Task: estimate the r²SCAN+rVV10 with HSE06 band edges result for the R-3m B6As (10-11)/F-43m BN (110) heterointerface.
Answer: valence band offset (B6As relative to BN) 0.554 eV and conduction band offset (B6As relative to BN) -1.85 eV

Q: What does r²SCAN+rVV10 with HSE06 band edges give for the Cmcm InPO4 (010)/P-3m1 BaMg2P2 (10-11) heterointerface?
A: The valence band offset (InPO4 relative to BaMg2P2) is -3.25 eV and the conduction band offset (InPO4 relative to BaMg2P2) is -0.477 eV.

Q: What does r²SCAN+rVV10 with HSE06 band edges give for a P4_2/mnm IrO2 (100)/P6_3/mmc Sc2O2S (0001) Schottky contact (remark: this method failed a lab check: a barrier's change between two metals on one substrate)?
A: The electron injection barrier is 2.11 eV and the hole injection barrier is 1.13 eV.

Q: What does r²SCAN+rVV10 give for Zr2Ge2SbTe (space group #99)?
A: The volume per atom is 21 Å³ per atom.